According to DFT (PBEsol), monoclinic aluminum antimonate in P2₁/c has a static dielectric constant of 12.0. In experiments on AlSbO4 (P42/mnm), the static permittivity is 6.3 (ceramic, at 4 GHz).
According to r2SCAN+rVV10, tetragonal Mn₃VNb₂ in P4/mmm (+3% biaxial strain parallel to (110)) has a density of states within about 0.2 eV of the Fermi energy of 0.302 states/eV per atom, an energy relative to the unstrained structure of 27.03 meV atom⁻¹ and an average in-plane stress (σ_xx + σ_yy)/2 (tensile > 0) of 10.14 GPa.
According to r2SCAN+rVV10, GeSi7 in P-4m2 (-1.5% uniaxial strain along [001]) has an energy relative to the unstrained structure of 1.877 meV atom⁻¹ and an applied uniaxial stress (σ > 0 for tension) of -1.914 GPa.
According to DFT (r2SCAN), orthorhombic GaY₃O₆ in Cmc2₁ (at a pressure of 8 GPa) (remark: without LO-TO splitting) has a highest phonon wavenumber at q = 0 (without LO–TO splitting) of 702 cm⁻¹.
According to DFT (r2SCAN), ReO3-type calcium hexafluorozirconate has a lowest optical-branch frequency at the BZ center (negative for an imaginary mode) of 17.96 cm⁻¹, a relative permittivity ε_r (electronic contribution, averaged over directions) of 1.898, a n_avg (long-wavelength limit, mean over directions) of 1.378 and an extraordinary minus ordinary refractive index of 0.000.
At the hybrid DFT (HSE06) level, tetragonal SnCuY in P4/nmm shows a ΔH_f of -0.70 eV atom⁻¹.
At the r2SCAN-L level, tetragonal Sc₂S in P4/nmm (+1.5% biaxial strain parallel to (100)) shows a density of states within about 0.2 eV of the Fermi energy of 0.786 states/eV per atom, an energy relative to the unstrained structure of 3.078 meV atom⁻¹ and an average in-plane stress (σ_xx + σ_yy)/2 (tensile > 0) of 1.774 GPa.
According to MACE-MPA-0 (machine-learned potential), rhombohedral CdAgPdBa in R3m (remark: without LO-TO splitting) has a highest phonon wavenumber at q = 0 (without LO–TO splitting) of 138 cm⁻¹.
According to DFT (r2SCAN), rhombohedral InAl₃Zn₂O₈ in R3̄m has a relative permittivity ε_r (electronic contribution, averaged over directions) of 3.486, a n_avg (long-wavelength limit, mean over directions) of 1.867 and an extraordinary minus ordinary refractive index of 0.079.
At the DFT (r2SCAN) level, orthorhombic Ni₄CoFeTa₂ in Cmmm shows a density of states within about 0.2 eV of the Fermi energy of 0.601 states/eV per atom, a spin polarisation in the vicinity of the Fermi level of -51.52 % and a largest on-site spin moment of 2.171 Bohr magnetons.
At the DFT (PBEsol) level, Ni2AuZn in C2/m shows a magnetic moment per atom of 0.13 μB per atom.
At the DFT (LDA) level, cubic PtCa₄ in Pm3̄m (using the Ca₄Ni cell parameters) shows a calculated E_g of 0.00 eV.
At the DFT (PBEsol) level, HfZr5AuSn in Pmm2 shows a polycrystalline longitudinal elastic wave velocity v_l of 4.689 km/s, a polycrystalline shear wave velocity of 2.627 km/s and an elastic-constant Debye temperature T_D of 317.1 K.
According to N12, monoclinic AsNO in Cc (using the PNO cell parameters) has a calculated E_g of 2.93 eV.
At the DD-PBE0 level, monoclinic Ag₂NaKC₄N₄ in P2/m shows a calculated E_g of 5.97 eV.
According to hybrid DFT (HSE06), cubic NbScCa₂O₆ in Fm3̄m (remark: without LO-TO splitting) has a highest phonon wavenumber at q = 0 (without LO–TO splitting) of 914 cm⁻¹.